| Formula | Method | Remark | Largest interstitial void radius, measured to the nearest nucleus [Å] |
|---|---|---|---|
| the Σ85 (760)[001] symmetric tilt grain boundary in fcc Rh | r2SCAN | a lower structure may exist; may depend on the cell's size | 2.09 |